First-principles data

corundum-type Mg₄Nb₂O₉ | r2SCAN, of the electrons alone, at long wavelengths | refractive index n 1.949 | birefringence Δn 0.019
KGa₂AlF₆ (potassium gallium aluminum fluoride) (Fm3̄m, #225) | r2SCAN, of the electrons alone, at long wavelengths | refractive index n 1.670 | birefringence Δn 0.000
palmierite-type Ba₃Nb₂O₈ | r2SCAN, of the electrons alone, at long wavelengths | refractive index n 1.886 | birefringence Δn 0.030
Ca₂WO₅ (calcium tungsten oxide) (P2₁/c, #14) | r2SCAN, of the electrons alone, at long wavelengths | refractive index n 2.036 | birefringence Δn 0.033
β-GaO(OH) | r2SCAN, of the electrons alone, at long wavelengths | refractive index n 1.909 | birefringence Δn 0.014 [measured: GaO(OH) (orthorhombic, Pnma): refractive index 1.84]
RbScS₂ (rubidium scandium sulfide) (R3̄m, #166) | r2SCAN, of the electrons alone, at long wavelengths | refractive index n 2.260 | birefringence Δn 0.309
Li₂TlLuO₄ (lithium thallium lutetium oxide) (Pmc2₁, #26) | r2SCAN, of the electrons alone | refractive index n 2.090 | birefringence Δn 0.160
KMgP (potassium magnesium phosphide) (P4/nmm, #129) | r2SCAN, of the electrons alone | refractive index n 2.311 | birefringence Δn 0.222